Computed values

Within r2SCAN, SrAuSn2 (Cmcm) is found to have a longest Au bond length in the first coordination shell of 2.839 Å.

W2Au10Zn3Pd (Amm2) was studied in r2SCAN, where its longest Au bond length in the first coordination shell equals 3.035 Å.

EuAu (Cmcm) (+0.8% biaxial strain in the (001) plane) was studied in PBEsol, where its longest Au bond length in the first coordination shell equals 3.193 Å and its ε_zz (z normal to the (001) plane) equals -0.896 %.

TiAu4 (Pnma) (+1.5% biaxial strain in the (001) plane) was studied in r2SCAN, where its longest Au bond length in the first coordination shell equals 3.022 Å and its ε_zz (z normal to the (001) plane) equals -1.204 %.

Within r2SCAN, Sr4PdAu3 (Pmm2) (+1.5% uniaxial strain along [001]) is found to have a longest Au bond length in the first coordination shell of 3.397 Å and a mean transverse strain ε_trans of -0.444 %.

Within r2SCAN, Au2Cu (Cmcm) (-1% biaxial strain in the (001) plane) is found to have a longest Au bond length in the first coordination shell of 3.031 Å and an ε_zz (z normal to the (001) plane) of 1.374 %.

Au8InSn2 (C2/m) (-0.75% biaxial strain in the (001) plane) was studied in PBEsol, where its longest Au bond length in the first coordination shell equals 3.193 Å and its ε_zz (z normal to the (001) plane) equals 1.480 %.

Within r2SCAN, Pt2Ag5Au5 (Pmmm) (+1% uniaxial strain along [010]) is found to have a longest Au bond length in the first coordination shell of 2.937 Å and a mean transverse strain ε_trans of -0.397 %.

Within r2SCAN, Au6In5 (C2/m) (-1.5% uniaxial strain along [100]) is found to have a longest Au bond length in the first coordination shell of 3.654 Å and a mean transverse strain ε_trans of 0.676 %.

Within r2SCAN, Au8In2Bi (P-1) (+1.6% biaxial strain in the (100) plane) (remark: doubtful: two programs disagree under PBEsol) is found to have a longest Au bond length in the first coordination shell of 3.347 Å.

SrAu2GeO4 (I222) (-3% uniaxial strain along [010]) was studied in HSE06, where its longest Au bond length in the first coordination shell equals 2.060 Å and its mean transverse strain ε_trans equals 0.851 %.

Au7In2Ga2 (C2/m) (at 5 GPa) was studied in PBEsol, where its longest Au bond length in the first coordination shell equals 2.891 Å and its dilatation ΔV/V equals -4.360 %.